SnGe4SSe4 (#160), uniaxial strain ε = -1% along [0001] | HSE06 | calculated smallest direct gap 0.632 eV | energy relative to the unstrained cell 0.168 meV/atom | uniaxial stress, positive in tension -0.230 GPa
VPd6In (#123) | optB88-vdW | net moment 0.1 μB/atom
Ti4CN2O (P2/m) | MACE-MPA-0 (machine-learned potential) (remark: without LO-TO splitting) | top optical phonon 624 cm-1
CaZrTiPt2 (#119) | PET-OMAD-S (machine-learned potential) | lowest optical phonon at the zone centre (negative if imaginary) 96.41 cm⁻¹
ScSeF (#12), (001) plane strained biaxially by +2.25% | MACE-MPA-0+D3(BJ) (machine-learned potential) | volume 18 Å³/atom
MgZn3S2Se2 (P3m1) | PBEsol (remark: doubtful) | mean lattice thermal conductivity at 300 K 11.48 W/(m K) | lattice thermal conductivity along the c axis at 300 K 8.210 W/(m K) | mean lattice thermal conductivity at 300 K with a single isotope of each element 11.94 W/(m K)
BNbO4 (#216) | DD-PBE0 | calculated band gap 8.0 eV
Cs2ZnCl4F (#123) | HSE03 | density of states within about 0.4 eV of the Fermi level 0.867 states/eV per atom | highest zone-centre vibration of the computed cell 227.2 cm⁻¹